Calculated properties

| Compound | Symmetry | Case | Method | Remark | Result |
|---|---|---|---|---|---|
| MgSc2Hf | P4/mmm | - | HSE06 | - | N(E) within ~0.2 eV of E$_F$ 0.627 states/eV per atom; ⟨v$_F$⟩ 3.379 10⁵ m/s |
| Au2GeSb | R-3m | neutral Ge-on-Sb antisite, 28-atom cell | r²SCAN+rVV10 | - | N(E) within ~0.4 eV of E$_F$ 0.434 states/eV per atom |
| Ca$_5$Mg intermetallic | P$\bar{6}$m2, hexagonal | neutral antisite magnesium on the calcium sublattice (Mg$_{Ca}$) (site 2 of 3), supercell of 24 atoms | PBEsol | - | N(E) within ~0.4 eV of E$_F$ 1.161 states/eV per atom |
| ordered Cd$_{0.75}$Zn$_{0.25}$Te | Pmc2$_1$, orthorhombic | - | PBEsol | - | bulk modulus 43 GPa |
| Sc4AlInN6 | Cmmm | - | PET-OMat-S+D3(BJ) (machine-learned potential) | doubtful: the cell and its end members may not have kept one structure | E$_{mix}$ (ref. Sc$_2$InN$_3$ and Sc$_2$AlN$_3$, both I4/mmm) 20.47 meV/atom |
| Ge2Si3C3 | Amm2 | neutral Si vacancy (3-fold site), 32-atom cell, from the pure elements | PET-OMat-S (machine-learned potential) | - | E$_f$ -0.30 eV |
| Pt$_4$PdNi$_5$ intermetallic | P4/mmm, tetragonal | (101)-oriented surface, 10.6 Å thick layer | r2SCAN | - | net spin moment 0.65 μB per atom |
| As$_2$CuIn$_3$Te$_2$ | P$\bar{4}$m2, tetragonal | - | HSE06+SOC | - | theoretical widest band gap in the vicinity of the Fermi level 0.434 eV; theoretical energy separation between the highest filled and lowest empty states 0.434 eV |
| MgSc$_2$Au$_4$In intermetallic | - | film, in (11$\bar{2}$0) orientation,, t$_{film}$ ≈ 12 Å, surface ∥ parent {110}_cubic, outermost In → Sn | optPBE-vdW | - | theoretical energy gap 0.00 eV |
| SrRh$_2$Sn$_2$ intermetallic | Cmme, orthorhombic | antimony-for-tin substitution (Sb$_{Sn}$) (5-fold site), substituted fraction x = 1/12 | N12 | doubtful: it includes the strain energy of another functional's geometry | ΔE$_{sub}$ -0.29 eV |
| Co$_2$HfSi$_2$ (cobalt hafnium silicide) | I4/mmm, tetragonal | bismuth-for-silicon substitution (Bi$_{Si}$), x_Bi = 25% | PBEsol | - | unit-cell parameter a 3.796 Å; unit-cell edge length c 10.04 Å; average of the 5 shortest interatomic distances from the doping site 2.507 Å; ΔV/V (per-atom volumes) 11.52 % |
| Ba$_2$CI$_2$N$_2$ | C2/m, monoclinic | - | HISS | - | theoretical energy gap 5.08 eV |
| NbWMo2 | Immm | - | r²SCAN+rVV10 | - | N(E) within ~0.2 eV of E$_F$ 0.419 states/eV per atom; ⟨v$_F$⟩ 7.881 10⁵ m/s |
| Na$_6$OTe$_2$ (10$\bar{1}$0) | P$\bar{3}$m1, trigonal | 17.6 Å thick layer | MACE-MPA-0 (machine-learned potential) | - | surface energy σ 0.36 J/m^2 |
| NaMnCl$_3$ (sodium manganese chloride) | R$\bar{3}$, rhombohedral | - | HSE06 | doubtful | average electron effective mass 3.06 mₑ |
| BrI$_2$La | P2$_1$/m, monoclinic | neutral lithium at an interstitial site (Li$_{i}$), supercell of 32 atoms | r2SCAN | - | greatest distance moved by any host atom 0.125 Å |